First-principles data

HSE06 run on La₂Au₂Ti₃O₁₀ [Cmce, no. 64] finished: net magnetization = 0.00 μB per atom
r2SCAN+rVV10 run on ordered Ga₀.₅Al₀.₅Sb [I4̄2d, no. 122] finished: net magnetization = 0.00 μB per atom
r²SCAN run on FeCo2Si3 [Cmmm] finished: net magnetization = 0.36 μB per atom
r²SCAN run on Hf₂Pt₂In [P4₂/mnm, no. 136] finished: net magnetization = 0.00 μB per atom
PBEsol run on Ba₃AgN [Pm3̄m, no. 221] finished: net magnetization = 0.00 μB per atom
r²SCAN run on ScTaS [P4/nmm, no. 129] finished: net magnetization = 0.00 μB per atom
HSE06 run on ScAl(BO₃)₂ [R3̄, no. 148] finished: net magnetization = 0.00 μB per atom
r²SCAN run on Ti2VO4 [Imma] finished: net magnetization = 0.14 μB per atom
r²SCAN run on CaCrTeO₆ [P3̄1c, no. 163] finished: net magnetization = 0.00 μB per atom
r²SCAN run on Hf₄O₂N₃ [R3̄m, no. 166] finished: net magnetization = 0.00 μB per atom
r²SCAN run on Nb2SnB2 [Immm] finished: net magnetization = 0.00 μB per atom
r2SCAN+U run on Ag₃Ru₂Sb(SO₄)₆ [C2, no. 5] finished: net magnetization = 0.00 μB per atom
r²SCAN run on LaRu₂P₂ [P2₁/m, no. 11] finished: net magnetization = 0.00 μB per atom
HSEsol run on Mg24In2Te13Se13 [R3] finished: net magnetization = 0.00 μB per atom
HSE06 run on Ca₃SnTe₄ [Cmmm, no. 65] finished: net magnetization = 0.00 μB per atom
r²SCAN run on AgO₂ [Pa3̄, no. 205] finished: net magnetization = 0.00 μB per atom